Computed values

Task: estimate the r²SCAN result for a sheet of BP (P63/mmc) (2 layers).
Answer: electron affinity (EA) 4.74 eV

Q: What does PBEsol give for a (110)-oriented slab of Ga1 Sb1 (thickness ≈ 11 Å, P substituted for the outermost Sb)?
A: The electron affinity (EA) is 4.66 eV.

Task: estimate the PBEsol+D3 result for a nanosheet of Ge1 Se6 Sn2 (P3̄1m) (thickness 1 layer).
Answer: electron affinity (EA) 5.23 eV

Task: estimate the PBE result for the (001) Ge1 Si1 Sn1 surface (C2/m) (10.6-Å-thick slab passivated with hydrogen).
Answer: electron affinity (EA) 3.65 eV

Q: What does r²SCAN give for the (112̄0) Al1 As1 Ga1 N1 surface (P3m1) (film 8.8 angstroms in thickness)?
A: The electron affinity (EA) is 3.95 eV.

Q: What does r2SCAN+D3(BJ)-ATM give for the (010) Al1 In1 N4 Sc2 surface (Cm) (film 6.3 angstroms in thickness)?
A: The electron affinity (EA) is 3.00 eV.

Task: estimate the r²SCAN result for the (110) rock-salt LaSb surface (Fm3̄m) (film 4.6 angstroms in thickness).
Answer: electron affinity (EA) 2.98 eV

Task: estimate the PBE result for the (110) chalcopyrite CuInS₂ surface (film 3.9 angstroms in thickness).
Answer: electron affinity (EA) 4.06 eV
As measured, CuInS2 (chalcopyrite, I-42d) has an electron affinity of 4.04 eV.